## ordered SiSe1.5S0.5 in P2_1
SCAN+rVV10 results
CBM effective mass: 0.63 m_e

## ordered GaMo0.5W0.5O4F in P-4m2
PBEsol results
CBM effective mass: 1.41 m_e

## ordered In0.75Ga0.25P0.75Sb0.25 in Cm
MVS results
CBM effective mass: 0.13 m_e

## Al6BAs7 in R3m
HSE06 results
CBM effective mass: 0.15 m_e

## Li5BiF8 in C2/m
PBEsol results
remark: doubtful: it relaxed to a cell whose proportions differ from the given one's by over 8%
CBM effective mass: 1.24 m_e

## Mg2La2CuAgP4 in Cm
LDA results
remark: doubtful
CBM effective mass: 0.49 m_e

## Ba2O2Te in C2/m
MS-PBEl results
CBM effective mass: 0.46 m_e

## lithium azide (LiN3) in R-3m
r2SCAN results
CBM effective mass: 1.60 m_e

## Rb4SnPbAs4 in I222
optB88-vdW results
CBM effective mass: 0.16 m_e

## LiTaOsPb in F-43m
MS2 results
CBM effective mass: 0.47 m_e

## CaMgS2 in P4/mmm
rMGGAC results
CBM effective mass: 0.36 m_e

## ordered AuGe0.5Si0.5S2 in Fmm2
SOGGA results
CBM effective mass: 0.52 m_e

## ordered Cs0.5Na0.5ZnSb in P-3m1
LAK results
CBM effective mass: 0.46 m_e

## FrZnI3 in P6_3/mmc
optB88-vdW results
CBM effective mass: 0.60 m_e

## Cd2HgZnSe4 in I-4
HSE06 results
CBM effective mass: 0.09 m_e

## Sr2LaNbO6 in C2/m
HSE06 results
remark: doubtful
CBM effective mass: 0.81 m_e

## Cd2HgS2Se in P1
BEEF-vdW results
CBM effective mass: 0.24 m_e

## Na2TlInCl4 in P2/m
r2SCAN results
remark: doubtful
CBM effective mass: 0.62 m_e

## GaPOTeSe2 in P1
PBEsol results
CBM effective mass: 0.63 m_e

## Sr2AsPS6 in R3
HSE06+D3(BJ) results
CBM effective mass: 0.96 m_e

## LaInSe2 in R3m
r2SCAN results
CBM effective mass: 1.06 m_e

## Cu2TeF6 in P-31m
PBEsol results
CBM effective mass: 0.55 m_e

## Tl2ZrCl4I2 in C2/m
r2SCAN results
CBM effective mass: 1.75 m_e

## ordered Cd0.5Zn0.5Se0.25S0.75 in C2
HSE06 results
CBM effective mass: 0.17 m_e